MgZnSe2 (space group R3m) by r2SCAN and r2SCAN+rVV10 (remark: signs depend on the cell's orientation) => electrons' part of the Pockels coefficient (r22) 1.52 pm/V, electrons' part of the Pockels coefficient (r33) -1.33 pm/V, electrons' part of the Pockels coefficient (r13) 0.81 pm/V, electrons' part of the Pockels coefficient (r51) 0.84 pm/V
Ga7AlAs8 (space group F-43m) by r²SCAN (remark: signs depend on the cell's orientation) => electrons' part of the Pockels coefficient (r41) 3.06 pm/V
SrCaMgBi2 (space group Cmc2_1) by r2SCAN and r2SCAN+rVV10 (remark: signs depend on the cell's orientation) => electrons' part of the Pockels coefficient (r33) 1.30 pm/V, electrons' part of the Pockels coefficient (r23) -0.73 pm/V, electrons' part of the Pockels coefficient (r51) 0.90 pm/V, electrons' part of the Pockels coefficient (r42) -0.72 pm/V, electrons' part of the Pockels coefficient (r13) 0.90 pm/V
Cu2MgSiSeS3 (space group Cm) by r²SCAN (remark: signs depend on the cell's orientation) => electrons' part of the Pockels coefficient (r42) 0.19 pm/V, electrons' part of the Pockels coefficient (r51) -0.21 pm/V, electrons' part of the Pockels coefficient (r33) -0.34 pm/V, electrons' part of the Pockels coefficient (r13) -0.23 pm/V, electrons' part of the Pockels coefficient (r53) -0.11 pm/V, electrons' part of the Pockels coefficient (r23) 0.20 pm/V
ZnGa2Se2S2 (space group P1) by r²SCAN (remark: signs depend on the cell's orientation) => electrons' part of the Pockels coefficient (r52) 2.61 pm/V, electrons' part of the Pockels coefficient (r41) 2.58 pm/V, electrons' part of the Pockels coefficient (r63) 2.67 pm/V, electrons' part of the Pockels coefficient (r43) 0.42 pm/V, electrons' part of the Pockels coefficient (r32) 0.39 pm/V, electrons' part of the Pockels coefficient (r22) 0.25 pm/V
CdZn2S3 (space group Cc) by r²SCAN (remark: signs depend on the cell's orientation) => electrons' part of the Pockels coefficient (r33) -1.77 pm/V, electrons' part of the Pockels coefficient (r21) -1.29 pm/V, electrons' part of the Pockels coefficient (r11) 1.31 pm/V, electrons' part of the Pockels coefficient (r62) -1.30 pm/V, electrons' part of the Pockels coefficient (r23) 0.92 pm/V, electrons' part of the Pockels coefficient (r13) 0.91 pm/V
MgGaAlTe2Se2 (space group P1) by r2SCAN and r2SCAN+rVV10 (remark: signs depend on the cell's orientation) => electrons' part of the Pockels coefficient (r41) -3.27 pm/V, electrons' part of the Pockels coefficient (r52) -3.32 pm/V, electrons' part of the Pockels coefficient (r63) -3.49 pm/V, electrons' part of the Pockels coefficient (r43) -1.19 pm/V, electrons' part of the Pockels coefficient (r22) -1.12 pm/V, electrons' part of the Pockels coefficient (r32) -1.10 pm/V
defect chalcopyrite ZnGa2S4 (space group I-4) by r²SCAN (remark: signs depend on the cell's orientation) => electrons' part of the Pockels coefficient (r41) -2.09 pm/V, electrons' part of the Pockels coefficient (r63) -2.13 pm/V, electrons' part of the Pockels coefficient (r51) 0.07 pm/V, electrons' part of the Pockels coefficient (r13) 0.08 pm/V